DFT results

Within r2SCAN, Fe₂ZrO₄ (I-4) is found to have an energy by which the lowest altermagnetic ordering is favored over its best non-AM competitor of -37.0 meV per magnetic atom.
CeCuSe₂ (P2₁/c) was studied in r2SCAN, where its energy by which the lowest altermagnetic ordering is favored over its best non-AM competitor equals -0.7 meV per magnetic atom.
Mn₂RhO₆ (P4₂/mnm) was studied in r2SCAN, where its energy by which the lowest altermagnetic ordering is favored over its best non-AM competitor equals 12.3 meV per magnetic atom, its mean altermagnetic spin-splitting energy ⟨ΔE⟩ equals 0.058 eV and its max. AM spin splitting equals 0.45 eV.
Within r2SCAN+U, La₂Cu₂O₅ (P4₂/m) is found to have an energy by which the lowest altermagnetic ordering is favored over its best non-AM competitor of -15.2 meV per magnetic atom.
Within r2SCAN+U, Ca₃Mn₂Si₄O₁₄ (C2/c) is found to have an energy by which the lowest altermagnetic ordering is favored over its best non-AM competitor of -15.0 meV per magnetic atom.
Within r2SCAN, Co₂CuGa₄ (P4/mmm) is found to have an energy by which the lowest altermagnetic ordering is favored over its best non-AM competitor of -25.5 meV per magnetic atom.